First-principles data

[HSE06 on r2SCAN+rVV10 geometries] unsupported (111) nanosheet comprising 2 cationic layers of m-Hf0.5Zr0.5O2 (P21/c), alternately stacked hafnium and zirconium planes, uncoated (remark: not checked against measurements): surface energy (mean of both faces) = 1.27 J/m2, energy relative to the bulk monoclinic (P21/c) phase = 969.6 meV per cation, magnitude of the difference between its faces' vacuum levels = 0.02 eV